1. Ga diffusion along the Σ11 [1-10] symmetric tilt boundary with a (113) boundary plane in fcc Rh: DFT-PBEsol (remark: the same calculation in r2SCAN missed its lab check) migration barrier of the pair of substitutional Ga and a vacancy on Rh sites (along [1-10]) 1.01 eV, migration barrier of the pair of substitutional Ga and a vacancy on Rh sites (along [33-2]) 1.84 eV, migration barrier of the Ga interstitial or interstitialcy (along [1-10]) 1.93 eV, migration barrier of the Ga interstitial or interstitialcy (along [33-2]) 2.05 eV